Calculated properties

1. In2NiY (Cmcm, No. 63): r2SCAN+rVV10 density ρ 7.71 g cm⁻³, decomposition energy ΔEd (compound minus competing phases) -26 meV per atom, cohesive energy per atom 4.19 eV per atom, electronic density of states at the Fermi level N(EF) 0.41 per eV per atom
2. ThHfN2 (R-3m): DFT (r2SCAN) density ρ 12.95 g cm⁻³, decomposition energy ΔEd (compound minus competing phases) 22 meV per atom, cohesive energy per atom 7.27 eV per atom, electronic density of states at the Fermi level N(EF) 0.26 per eV per atom
3. ZnCa2P2 (Cmc21, No. 36): r2SCAN+rVV10 density ρ 3.17 g cm⁻³, decomposition energy ΔEd (compound minus competing phases) -62 meV per atom, cohesive energy per atom 3.80 eV per atom
4. SnZnAsP (I212121, No. 24): r2SCAN+rVV10 density ρ 5.10 g cm⁻³, decomposition energy ΔEd (compound minus competing phases) 4 meV per atom, cohesive energy per atom 3.18 eV per atom
5. Ca2Zn5Ge (Cmcm): DFT (r2SCAN) density ρ 5.18 g cm⁻³, decomposition energy ΔEd (compound minus competing phases) 39 meV per atom, cohesive energy per atom 2.29 eV per atom, electronic density of states at the Fermi level N(EF) 0.52 per eV per atom
6. Sr4Rh3C5 (C2/m): DFT-PBEsol density ρ 5.37 g cm⁻³, decomposition energy ΔEd (compound minus competing phases) 15 meV per atom, electronic density of states at the Fermi level N(EF) 0.28 per eV per atom
7. Nb2TiZnO8 (C2/c, No. 15): DFT (r2SCAN) density ρ 5.35 g cm⁻³, cohesive energy per atom 6.29 eV per atom
8. moganite (SiO2): r2SCAN+rVV10 density ρ 2.74 g cm⁻³, decomposition energy ΔEd (compound minus competing phases) -454 meV per atom, cohesive energy per atom 6.53 eV per atom; vs measured: SiO2 (hexagonal quartz-like): density 2.65 g/cm³; SiO2 (α-quartz, P3121): cohesive energy 6.3861 eV per atom (0 K)
9. ZrHfC (C2/m, No. 12): DFT (r2SCAN) density ρ 9.27 g cm⁻³, decomposition energy ΔEd (compound minus competing phases) 43 meV per atom, electronic density of states at the Fermi level N(EF) 0.58 per eV per atom
10. ordered CuTe0.5S0.5 (P-4m2, No. 115): hybrid DFT (HSE06) density ρ 5.70 g cm⁻³, decomposition energy ΔEd (compound minus competing phases) 117 meV per atom
11. TbBS3 (Pna21, No. 33): DFT (r2SCAN) density ρ 4.58 g cm⁻³, decomposition energy ΔEd (compound minus competing phases) 15 meV per atom
12. Sc4SbS3 (P63/mmc): r2SCAN+rVV10 density ρ 4.31 g cm⁻³, decomposition energy ΔEd (compound minus competing phases) 33 meV per atom, cohesive energy per atom 5.49 eV per atom, electronic density of states at the Fermi level N(EF) 0.52 per eV per atom
13. MgY2S3 (P-3m1, No. 164): DFT (r2SCAN) density ρ 4.10 g cm⁻³, decomposition energy ΔEd (compound minus competing phases) 40 meV per atom, cohesive energy per atom 5.17 eV per atom, electronic density of states at the Fermi level N(EF) 0.29 per eV per atom
14. SnCdAg2Se3S (Pc, No. 7): r2SCAN+rVV10 density ρ 5.59 g cm⁻³, decomposition energy ΔEd (compound minus competing phases) 13 meV per atom, cohesive energy per atom 3.19 eV per atom
15. Al2ZnHf (P4/mmm, No. 123): r2SCAN+rVV10 density ρ 7.62 g cm⁻³, decomposition energy ΔEd (compound minus competing phases) -11 meV per atom, cohesive energy per atom 4.39 eV per atom, electronic density of states at the Fermi level N(EF) 0.24 per eV per atom
16. ZnLa3Ge3 (Imm2, No. 44): DFT (r2SCAN) density ρ 6.50 g cm⁻³, decomposition energy ΔEd (compound minus competing phases) 36 meV per atom, cohesive energy per atom 4.40 eV per atom, electronic density of states at the Fermi level N(EF) 0.44 per eV per atom
17. Co2Fe2MnTi3 (R-3m, No. 166): DFT (r2SCAN) density ρ 7.01 g cm⁻³, decomposition energy ΔEd (compound minus competing phases) 25 meV per atom, cohesive energy per atom 4.79 eV per atom, electronic density of states at the Fermi level N(EF) 0.38 per eV per atom
18. AlPtHf (P-62m, No. 189): DFT (r2SCAN) density ρ 12.80 g cm⁻³, decomposition energy ΔEd (compound minus competing phases) 7 meV per atom, cohesive energy per atom 6.35 eV per atom, electronic density of states at the Fermi level N(EF) 0.65 per eV per atom
19. monoclinic TaS3: r2SCAN+rVV10 density ρ 6.14 g cm⁻³, decomposition energy ΔEd (compound minus competing phases) -58 meV per atom, cohesive energy per atom 5.36 eV per atom, electronic density of states at the Fermi level N(EF) 0.10 per eV per atom; vs measured: density 6.2 g/cm³ (monoclinic, X-ray diffraction)
20. ZnCdMg2Se4 (I-4, No. 82): DFT (r2SCAN) density ρ 4.34 g cm⁻³, decomposition energy ΔEd (compound minus competing phases) 12 meV per atom, cohesive energy per atom 3.14 eV per atom
21. TiCrLaCaO6 (Pc, No. 7): r2SCAN+U density ρ 5.40 g cm⁻³, decomposition energy ΔEd (compound minus competing phases) 2 meV per atom
22. InRb2Ge4As7 (P21/m, No. 11): r2SCAN+rVV10 density ρ 4.94 g cm⁻³, decomposition energy ΔEd (compound minus competing phases) 8 meV per atom, cohesive energy per atom 3.29 eV per atom
23. Cu4YSi2 (Cmmm, No. 65): DFT (r2SCAN) density ρ 6.55 g cm⁻³, decomposition energy ΔEd (compound minus competing phases) 35 meV per atom, cohesive energy per atom 4.56 eV per atom, electronic density of states at the Fermi level N(EF) 0.27 per eV per atom
24. Bi5AuBa8 (I-4, No. 82): r2SCAN+rVV10 density ρ 6.63 g cm⁻³, decomposition energy ΔEd (compound minus competing phases) 11 meV per atom, cohesive energy per atom 3.58 eV per atom
25. shirokshinite (Mg2NaKSi4O10F2): DFT-PBEsol density ρ 2.86 g cm⁻³, decomposition energy ΔEd (compound minus competing phases) -26 meV per atom
26. GaCu2BS4 (I-4, No. 82): r2SCAN+rVV10 density ρ 4.33 g cm⁻³, decomposition energy ΔEd (compound minus competing phases) 9 meV per atom, cohesive energy per atom 4.32 eV per atom
27. HfAg4Te4 (I-42m, No. 121): r2SCAN+rVV10 density ρ 6.74 g cm⁻³, decomposition energy ΔEd (compound minus competing phases) 126 meV per atom, cohesive energy per atom 3.52 eV per atom
28. In2TlLi (Fm-3m, No. 225): r2SCAN+rVV10 density ρ 7.46 g cm⁻³, decomposition energy ΔEd (compound minus competing phases) 159 meV per atom, cohesive energy per atom 2.35 eV per atom, electronic density of states at the Fermi level N(EF) 0.27 per eV per atom
29. MnNi4Zn3 (R-3m): DFT (r2SCAN) density ρ 8.58 g cm⁻³, decomposition energy ΔEd (compound minus competing phases) 16 meV per atom, cohesive energy per atom 3.53 eV per atom, electronic density of states at the Fermi level N(EF) 0.29 per eV per atom
30. Ge5Te6 (R-3m, No. 166): HSEsol density ρ 6.47 g cm⁻³, decomposition energy ΔEd (compound minus competing phases) 27 meV per atom
31. PtSr4 (Cmce, No. 64): r2SCAN+rVV10 density ρ 4.02 g cm⁻³, decomposition energy ΔEd (compound minus competing phases) 1 meV per atom, cohesive energy per atom 3.20 eV per atom, electronic density of states at the Fermi level N(EF) 0.64 per eV per atom
32. MoSc2O6 (P321, No. 150): r2SCAN+U density ρ 4.47 g cm⁻³, decomposition energy ΔEd (compound minus competing phases) 30 meV per atom